Simulation summary

## monoclinic HfO2 (space group P21/c), interstitial Co, net spin 2 μB at charge +1 and 1 μB at charge 0, in a metastable form at charge +1
hybrid DFT (HSE06) results
mass-weighted atomic displacement between the relaxed +1 and 0 charge states: 4.45 amu^½ Å
max. atomic displacement, +1/0: 0.28 Å

## single N-for-O substitution in an amorphous oxide with cation composition In:Ga:Zn = 10:1:1, O site originally coordinated by Ga (1.87 Å) and two In (2.19 and 2.31 Å)
DFT (r2SCAN) results
remark: a learned potential made the glass; not checked against measurements, and a related check on crystals missed; one site in one model; in a larger cell the conduction band may take its electrons
transition level ε(−/+) measured from the VBM: 0.71 eV

## ZrO2(-111) (monoclinic, fluorinated surface, 18.0 F/nm²), reaction Zr(HCOO)2* + 2 F* → Zr vacancy + ZrF2(HCOO)2(g) at a top Zr atom (originally bonded to already come out onto the surface, 6.4 Å from its site, and has 6 F), with surface reconstruction, 1.33 nm² surface cell
rev-vdW-DF2//r2SCAN+rVV10 results
remark: not checked against measurements; includes a rearrangement of the surface; the surface has many rebuilt forms, and lower ones may exist; the surface is metastable, as it has a lower form
etch product desorption energy: 2.88 eV

## the gas-phase reaction WCl6 → WCl5 + Cl
r2SCAN-D4//PBE0-D3(BJ) results
remark: spin-orbit coupling is treated only roughly
enthalpy of reaction at 298 K: 240.9 kJ mol⁻¹

## a Si dangling bond (backed by two Si and one O) near the interface of HfO2/nitrided SiO2 on Si(001), 0.4 Å into the Si from interface 4, the lower (001) face of Si against SiO2
hybrid DFT (HSE06) results
remark: one site in one model; this method failed its lab check
+1/0 CTL with respect to the VBM of Si: 0.24 eV
thermodynamic transition level (+1/0), energy below the conduction band minimum of Si: 0.89 eV
(+1/0) charge transition level above the a-HfO2 VBM: 3.37 eV
conduction band minimum of amorphous HfO2 minus the (+1/0) charge transition level: 2.18 eV
(+1/0) charge transition level above the a-SiO2 VBM: 4.19 eV
conduction band minimum of amorphous SiO2 minus the (+1/0) charge transition level: 3.28 eV

## BiAgCa (space group P63/mmc), r2SCAN-relaxed structure
PBEsol + Boltzmann transport with a constant mean free path results
remark: the same calculation in r2SCAN missed its lab check; without dispersion, so weakly bound layers or chains may lie too far apart; its Fermi surface is small, so slight doping could change this greatly; the mean Hall coefficient's sign depends on the scattering that is assumed; so anisotropic that a polycrystal's value can lie far from the mean
ordinary Hall effect (OHE) coefficient in a weak a-axis magnetic field at 295 K (negative for electrons): -112 ×10⁻¹⁰ m³/C
295 K low-field ordinary Hall coefficient (B along c, electrons negative, holes positive): -75.7 ×10⁻¹⁰ m³/C
orientationally averaged weak-field ordinary Hall coefficient at 295 K: -99.9 ×10⁻¹⁰ m³/C

## ordered Ge0.25Si0.75 (space group P-4m2), Ni(Ge) defect, ordered alloy, chemical potentials referenced to the elemental phases
hybrid DFT (HSE06) results
remark: a hybrid suits this metal reservoir poorly; not checked against measurements
E_form (E_F at midgap): 1.76 eV
thermodynamically stable charge state at E_F = E_VBM + E_g/2: 0.00 e
E_f(q = 0, E_F = E_VBM): 1.76 eV
E_f(q = -1, E_F = E_VBM): 2.38 eV

## H_i close to the Si(001)–Si4O5N2 boundary, on the a-Si4O5N2 side, 1.9 Å from interface 2, bonds: 1 N at charge +1, 1 Si at charge -1
HISS results
remark: one site in one model; a metastable level in HSE06; its depth differs with its charge; the same calculation in HSE06 missed its lab check
0/-1 CTL with respect to the VBM of Si: 1.12 eV

## N at the coincidence heterointerface of Rh(111) on Si-terminated 3C-SiC(111), most stable interstitial site, one solute atom per 0.75 nm², matched at 4:3 surface cells, rotated by 30°, SiC strained by 0.7% and 0.7%
DFT (r2SCAN) results
remark: not checked against measurements; an idealized interface, with no sites tried inside the SiC
solute trapping energy relative to an interstitial site in bulk Rh, negative if trapped: -1.06 eV

## isolated neutral Mg–Rh atom pair, lowest-lying state found, measured from the free-atom dissociation limit
scalar-relativistic MP2 results
remark: not checked against measurements
E_int at R = 1.8 Å: 0.689 eV
E_int at R = 2 Å: -1.001 eV
E_int at R = 2.2 Å: -1.536 eV

## β-ZrF4(100), top Zr atom (originally bonded to 6 F) carrying 3 Cl (the surface has 3 F fewer), 1.54 nm² cell
r2SCAN+rVV10 results
remark: a state may be metastable
net Bader charge on the Zr atom: 2.66 e
total ligand charge by Bader partitioning: -1.81 e
Zr atom outward displacement: 0.09 Å
minimum Zr-surface bond length: 2.10 Å
residual coordination number of the Zr atom to the surface: 4

## gaseous ZnCl2(thf), thf: tetrahydrofuran
PBE0-D3(BJ) results
dipole moment μ: 5.97 D
HOMO eigenvalue: -8.29 eV
computed energy difference between the LUMO and the HOMO: 7.51 eV
zero-point correction: 319.5 kJ mol⁻¹
standard-state entropy at 298 K: 432 J/(mol K)
harmonic frequency of the strongest IR band: 940 cm-1

## cluster of 3 Sn atoms on TiN(111) where the next N layer is replaced in full by NH, prior to any reaction with the substrate
DFT (PBEsol) results
remark: the same calculation in r2SCAN+rVV10 missed its lab check; an idealized termination
energy of the heaped or upright form less the flat-lying form: 0.07 eV

## 3R-moly disulfide (space group R3m), Mg(Mo) defect, Δμ_i = 0 for all elements, relative to the elemental phases
rev-vdW-DF2 with HSE06 band edges results
remark: a lower state may be missing; not checked against measurements
E_form (E_F at midgap): 3.09 eV
thermodynamically stable charge state at E_F = E_VBM + E_g/2: -1 e

## β-Si3N4(0001) surface terminated with 6.0 OH and 6.0 NH per nm², band of the O-H stretch of hydrogen-bonded OH bonded to Si (9 modes per cell), 1.5 nm² supercell
rev-vdW-DF2 results
remark: such values missed their lab check in r2SCAN+rVV10
intensity-weighted average harmonic wavenumber: 3435 cm-1

## the second transition state in the aqueous cleavage of the Si-N bond of Si(OH)3-NH2 (a cluster model of silicon nitride) by F⁻, 2 further explicit waters, etchant at 1 mol/L, associative path; at this point: H transfer
B3LYP-D4/C-PCM results
r(Si–N_leaving): 1.858 Å
imaginary frequency magnitude: 1015 cm-1

## surface reaction CHCHCC_ads → C2H2_ads + C2_ads over Mo(321)
harmonic transition-state theory on optB88-vdW//rev-vdW-DF2 results
remark: the same calculation in rev-vdW-DF2 missed its lab check on barriers
log10 of the rate constant of the forward reaction in s⁻¹ at 200 °C: 4.2
log10 of the rate constant of the forward reaction in s⁻¹ at 300 °C: 5.7
log10 of the rate constant of the forward reaction in s⁻¹ at 400 °C: 6.8
log10(k_rev/s⁻¹) at 300 °C, per site at unit coverages: 0.0

## Pb2ZrTiO6 (space group R3m), Al on Pb's site, on the 3a site with 9 O neighbours at a mean 2.77 Å
DD-RSH-CAM results
shortest Al–O bond length, q = +1: 1.80 Å
aluminum displacement from the lattice site in the +1 charge state: 1.51 Å
shortest Al–O bond length, q = 0: 1.80 Å
aluminum displacement from the lattice site in the 0 charge state: 1.47 Å

## (100)-oriented 180° domain boundary in polar orthorhombic Zr0.75Hf0.25O2, space group Pca2_1, with the tetragonal pattern reversed and the polar layers in register, cations ordered with one Hf in each 12-atom cell
DFT (r2SCAN) results
remark: not checked against measurements
polarization change across the domain wall, with oxygen crossing the cation plane: 136.4 μC/cm²

## bare (111)-oriented rhodium surface, N atom (bonded to 2 H and C, and to Rh of the surface) of intact adsorbed aniline, surface coverage 1.01 nm⁻²
r2SCAN on r2SCAN+rVV10 geometries results
net Bader charge of the nitrogen atom in the ground state: -1.19 e
atoms-in-molecules (AIM) charge on N with the core vacancy present and its charge counted: -1.25 e
Bader electron gain ΔN of the adsorbate in response to core ionization (overestimates the transferred charge): 0.69

## RhY2Si3 (space group P63/mmc), r2SCAN-relaxed structure
r2SCAN + Boltzmann transport with a constant mean free path results
remark: this method missed its lab check
apparent carrier concentration from the magnitude of the mean Hall coefficient at 295 K: 0.789 ×10²² cm⁻³
Hall mobility per nm of mean free path at 295 K: 2.59 cm²/(V s)

## the gas-phase reaction AlH2(dmap) → AlH(dmap) + H, dmap: 1-dimethylamino-2-propoxide
a collision-limit estimate on ωB97M-V//PBE0-D3(BJ) with Lindemann falloff results
remark: not checked against measurements
log₁₀ k_ub (s⁻¹), upper bound at T = 300 °C and p(N2) = 100 Pa: -18.0

## thermal ALD of Al3Ti on Al-terminated Al3Ti(110) from Ti(N(CH3)2)4, then Al(CH3CH(CH2)CH3)3, doses: 10 Pa for 2 s then 100 Pa for 10 s, with 5 s purges
a mean-field microkinetic model on optB88-vdW//rev-vdW-DF2 (worse than guessing on published processes) results
remark: this model missed its lab check; the model has no sink for the precursor's carbon, so any that stays limits growth; saturation is unsure, as dense layers rebuild the surface; no growth of Al3Ti, with solid AlN favoured; that may be false, as this functional puts deposition too far uphill; the co-reactant alone keeps depositing its own metal; not yet steady
net Al gain per ALD cycle at a substrate temperature of 100 °C: 0.32 atoms/nm²
net Ti gain per ALD cycle at a substrate temperature of 100 °C: 0.00 atoms/nm²

## In-Ga-Zn oxide (amorphous, 4:1:1 metal atomic ratio), O atom (bonded to 3 In and 1 Ga; 3.23 Å from the defect) at an O vacancy (charge 0; the missing O was bonded to 3 In and 1 Zn; nearest metals In at 1.9 Å, In at 2.0 Å, In at 2.4 Å, Zn at 2.7 Å and Ga at 3.6 Å)
DFT (r2SCAN) results
remark: not checked against measurements; a learned potential made the glass; it may ionize in a larger cell; with the core hole its sign may differ
O 1s binding energy shift in the initial-state approximation, relative to the O mean in the pristine film: 0.28 eV
initial-state chemical shift of the O 1s XPS binding energy from the same atom's defect-free value: -0.02 eV